First-principles data

[r2SCAN meta-GGA] Mg₂ScNpN₄ (P2/m): magnetic moment = 0.25 μB/atom
[r2SCAN meta-GGA] TiCrPt₆ (P4/mmm): smallest platinum–platinum separation d_min = 2.74 Å, closest Ti–Pt contact distance = 2.74 Å, closest Cr–Pt contact distance = 2.76 Å
[r2SCAN meta-GGA] Ta₄Co₅ (I4/mmm) (remark: metallic, and in good metals electrons carry most of the heat): Pugh's ratio B/G = 2.52, longitudinal elastic wave velocity (vl) = 4.97 km/s, sound velocity vT (shear mode) = 2.53 km/s, average speed of sound = 2.84 km/s, T_Debye = 352 K, κ_min = 0.97 W/mK
[r2SCAN meta-GGA] CaMgAgSn₂ (I-4m2): absolute value of the nuclear quadrupole coupling constant of magnesium = 3.60 MHz, highest Mg NQR frequency = 1.08 MHz, electric field gradient Vzz at Ag = -2.87 ×10²¹ V/m², EFG asymmetry parameter η at the Ag site = 0.00, electric field gradient Vzz at Sn = -9.92 ×10²¹ V/m², EFG asymmetry parameter η at the Sn site = 0.70
[r²SCAN+rVV10] C6H24N4O8 (P-1): E_f = -0.55 eV per atom
[r2SCAN meta-GGA] Rb₄PuO₅ (I4): closest Pu–O contact distance = 2.00 Å, closest Rb–O contact distance = 2.74 Å
[r2SCAN meta-GGA] La₂Ag₄ZnGa₃ (P-4m2): G = 22.0 GPa, Young's modulus of elasticity = 60.7 GPa, Poisson coefficient = 0.38, density ρ = 7.74 g/cm³, B = 81.7 GPa, universal anisotropy = 1.1
[HSE06 hybrid DFT] KLu(SeO₄)₂ (R-3): calculated Eg (direct) = 6.00 eV, calculated band gap in the presence of spin-orbit coupling = 5.97 eV
[r2SCAN meta-GGA] La₂InGa₄Al₃ (P-4m2): cell volume per atom = 21.5 Å³/atom
[r2SCAN meta-GGA] Pb₃GeO₅ (P2₁): G = 25.3 GPa, Young's modulus of elasticity = 59.5 GPa, Poisson coefficient = 0.17, density ρ = 8.28 g/cm³, B = 30.2 GPa, universal anisotropy = 0.36
[r²SCAN+rVV10] Na3PbIn3Br8 (R-3m): electric field gradient Vzz at In = -1.98 ×10²¹ V/m², EFG asymmetry parameter η at the In site = 0.02, absolute value of the nuclear quadrupole coupling constant of indium = 36.9 MHz, highest In NQR frequency = 6.16 MHz
[r2SCAN meta-GGA] Sn₄(PO₄)₃ (R3c): electronic density of states at the Fermi level N(EF) = 0.37 per eV per atom